Simulation summary

We ran HSE06 on CdMg$_{2}$ZnTe$_{4}$ [Pmm2] and found that its lattice constant a is 4.519 Å, its lattice constant b is 9.067 Å, its lattice constant c is 6.410 Å, its density is 4.658 g/cm³, its mean distance to the nearest neighbour is 2.736 Å and its mean distance from Zn to its 4 nearest neighbours is 2.686 Å.
We ran WC on the (100) surface of TaV5C4 [C2/m] (6.1 Å film) and found that its calculated band gap is 0.00 eV.
When a (100) film of AgZn2GaS4 (about 11 Å thick ({110} on the underlying tetragonal axes), with Se for the outermost S) is calculated with PBEsol, the mean distance to the nearest neighbour is 2.290 Å, the height between the outermost atoms is 11.49 Å and the distance from a replaced site to the nearest atom of the rest of the film is 2.277 Å.
We ran HSE06 on Sn$_{5}$SiN$_{8}$ [Pm] (remark: doubtful) and found that its hole mass (harmonic mean over directions) is 1.681 m_e.
We ran DD-RSH-CAM on a neutral Mg monovacancy in MgMnO$_{2}$ [C2/m] (32-atom cell) (remark: doubtful) and found that its calculated widest gap near the Fermi level is 3.640 eV.
We ran r2SCAN on neutral interstitial nitrogen (N_i) in La3AgN [Cmcm] (30-atom cell) and found that its density of states within about 0.4 eV of the Fermi level is 0.821 states/eV per atom.
We ran r2SCAN on a substitutional Ga impurity at the Co site in Mn$_{2}$CoAl [F-43m] (1 in 8) (remark: doubtful: the run may have ended in a false, metastable or unconverged electronic or spin state) and found that its net spin moment of the cell is 68 μB and its largest spin moment on one atom is 3.847 μB.
We ran r²SCAN+D3(BJ) on MnCoS$_{2}$ [P-4m2] and found that its density of states within about 0.2 eV of the Fermi level is 0.584 states/eV per atom and its mean Fermi velocity is 2.405 10⁵ m/s.
We ran HSE06 on Ti$_{2}$TaAl$_{3}$ (010) [Cmmm] (5.9 Å film) and found that its density of states within about 0.2 eV of the Fermi level is 0.794 states/eV per atom.
When a neutral Rh antisite on the Al site (next to 5 Al) in BaRhAl$_{6}$ [P4/mmm] (32-atom cell, from the pure elements) is calculated with r2SCAN (remark: doubtful), the formation energy is -0.59 eV.
We ran r2SCAN on Zr$_{12}$V$_{11}$BiC$_{4}$ [R3m] and found that its lattice constant a is 8.699 Å and its lattice constant c is 21.33 Å.
When Fe$_{2}$Ir (001) [C2/m] (17.5 Å film) is calculated with HSE06, the calculated band gap is 0.00 eV.
We ran v2-sregTM on MgZnSn$_{2}$As$_{4}$ [I-4] and found that its calculated widest gap near the Fermi level is 0.526 eV and its calculated gap between filled and empty levels is 0.526 eV.
When Ba$_{8}$Ca [I4/mmm] is calculated with PBEsol, the lowest optical phonon at the zone centre (negative if imaginary) is 42.40 cm⁻¹.
When a substitutional Rh impurity at the Ta site in θ-TaN (1 in 18) is calculated with r²SCAN+rVV10, the density of states within about 0.4 eV of the Fermi level is 0.086 states/eV per atom.
We ran r2SCAN on a neutral Ba monovacancy in Ba$_{2}$Ir$_{3}$AgSn$_{4}$ [P-4m2] (30-atom cell) and found that its mean outward shift of the defect site's first shell of neighbours is -0.040 Å and its largest shift of a host atom is 0.124 Å.
When YRh$_{2}$Zn$_{2}$ (100) [P4/mbm] (14.4 Å film) is calculated with HSE06, the work function is 4.26 eV.
We ran SevenNet-l3i5 (machine-learned potential) on ScSeS [P-1] and found that its volume is 22.1 Å³/atom.
We ran r2SCAN on a neutral C interstitial in Pt$_{9}$Zn$_{2}$Sn [P4/mmm] (24-atom cell) and found that its density of states within about 0.4 eV of the Fermi level is 0.511 states/eV per atom.
We ran PBEsol on Rh$_{7}$In$_{3}$ [C2/m] and found that its volume is 15.2 Å³/atom.
When BaSrNCl (11-20) [R3m] (15.7 Å film) is calculated with r²SCAN+D4+SOC, the electron affinity is 1.07 eV.
We ran r²SCAN+rVV10 on a neutral S monovacancy in NbW$_{3}$S$_{2}$Se$_{6}$ [Imm2] (24-atom cell) and found that its mean outward shift of the defect site's first shell of neighbours is 0.122 Å and its largest shift of a host atom is 0.376 Å.
We ran HSE06 on the (110) surface of Sc4RhPd3 [P4/mmm] (4.5 Å film) (remark: doubtful: it includes the strain energy of another functional's geometry) and found that its surface energy is 1.28 J/m2.
When Rh$_{6}$Zn$_{5}$B [Immm] is calculated with r²SCAN+SOC, the calculated band gap is 0.00 eV.
When Y10FeNiTe8 [P4/m] is calculated with r2SCAN, the formation energy is -1.25 eV/atom.
We ran HISS on Y$_{2}$InSn$_{2}$ (100) [P4/mbm] (11.6 Å film) (remark: doubtful: it includes the strain energy of another functional's geometry) and found that its surface energy is 0.78 J/m2.
We ran PBEsol on a neutral Pd monovacancy (13-fold site) in Pd$_{3}$Al [P4/mbm] (32-atom cell) and found that its density of states within about 0.4 eV of the Fermi level is 0.582 states/eV per atom.
We ran r2SCAN on Cs3RbAg2P2 [Pm] and found that its lattice constant a is 6.644 Å, its lattice constant b is 6.300 Å and its lattice constant c is 6.846 Å.
We ran r2SCAN on Y10CdAg [I4/mmm] and found that its volume is 30.7 Å³/atom.
We ran PBEsol on Te substituting for I in La5Sn3I [P63/mcm] (1 in 4) and found that its density of states within about 0.4 eV of the Fermi level is 0.870 states/eV per atom.
We ran OFR2 on Ti substituting for Sc (next to 4 Pt and 4 Rh) in Sc3Rh2Pt [P4/mmm] (16.7% Ti) and found that its density of states within about 0.4 eV of the Fermi level is 0.701 states/eV per atom.
When Fe substituting for Ru in La2RuNi3Si4 [P-4m2] (1 in 4) is calculated with BEEF-vdW, the density of states within about 0.4 eV of the Fermi level is 0.548 states/eV per atom.